Simulation summary

According to r²SCAN, the (110) surface of Cs4Hg3ZnIn2Al2Te12 [C2] has a surface energy γ of 0.23 J m-2.
According to r²SCAN+rVV10, the Ag2Li3NaSb2(112) surface [P-4m2] has a surface energy γ of 0.63 J m-2.
According to r²SCAN, the GaO(111) surface [Aea2] (remark: may be polar) has a surface energy γ of 1.31 J m-2.
According to r²SCAN, the MgN6Zr4(11-1) surface [C2/m] has a surface energy γ of 1.41 J m-2.
According to r²SCAN, the AlCu6Si(10-10) surface [P-6m2] has a surface energy γ of 1.27 J m-2.
According to r²SCAN+rVV10, the Bi2IPTe(0001) surface [R3m] has a surface energy γ of 0.14 J m-2.
According to r²SCAN, the B4Fe(101) surface [Pnnm] has a surface energy γ of 1.81 J m-2.
At the r²SCAN+rVV10 level, the Al2InSb3(116) surface [P-4m2] shows a surface energy γ of 0.67 J m-2.
At the r²SCAN level, the Ge3In3Na2(11-21) surface [P6_3cm] shows a surface energy γ of 0.58 J m-2.
According to r²SCAN, the Se4Sn2Zr(010) surface [Pbam] has a surface energy γ of 0.08 J m-2.
At the r²SCAN level, the O7P2Pd2(100) surface [C2/c] shows a surface energy γ of 0.74 J m-2.
According to r²SCAN, the Hf6OSn2(331) surface [Fm-3m] has a surface energy γ of 1.42 J m-2.
At the r²SCAN level, the AlC3Nb2W2(10-12) surface [P6_3/mmc] shows a surface energy γ of 2.03 J m-2.
According to r²SCAN, the GeN2Si2(110) surface [Cmc2_1] has a surface energy γ of 1.85 J m-2.
At the r²SCAN level, the GaInPt(211) surface [F-43m] shows a surface energy γ of 1.10 J m-2.
According to r²SCAN, the (210) surface of CsTlCu2Ge2Se6 [P4cc] (remark: perhaps lowered by a distortion) has a surface energy γ of 0.19 J m-2.
At the r²SCAN level, the (100) surface of DyScSe3 [Pnma] shows a surface energy γ of 0.75 J m-2.
At the r²SCAN level, the (30-1) surface of CuAl2Si2As5 [C2] shows a surface energy γ of 0.84 J m-2.
According to r²SCAN+rVV10, the CdGa2P4Sn(110) surface [I-42m] has a surface energy γ of 0.91 J m-2.
At the r²SCAN level, the (110) surface of CsAu [Fm-3m] shows a surface energy γ of 0.16 J m-2.
According to r²SCAN, the (010) surface of TaAlSi [Cmcm] has a surface energy γ of 1.79 J m-2.
At the PBEsol level, the (113) surface of TaNiB2 [Pnma] (no spin) shows a surface energy γ of 3.20 J m-2.
According to r²SCAN, the Bi4La3Li3(110) surface [I-43d] has a surface energy γ of 0.54 J m-2.
According to r²SCAN+rVV10, the GeIr3Te(001) surface [P4/nmm] has a surface energy γ of 0.26 J m-2.